We ran optB88-vdW on rev-vdW-DF2 geometries on an ordered monolayer of the alkyne C12H5F17 (R-C≡CH → RCC* + ½ H2, R = 1H,1H,2H,2H-perfluorodecyl) on bare Co(0001) substrate (3.81 molecules per nm², 2 per cell) (remark: not checked against measurements; uncertain by about 0.2 μB) and found that its change in the ferromagnetic slab's spin moment on coating is -1.8 μB per molecule.